Calculated properties

| Formula | Symmetry | Functional | Cell volume per atom [A^3/atom] |
|---|---|---|---|
| IrOsTi3 | P4mm | r2SCAN meta-GGA | 15.0 |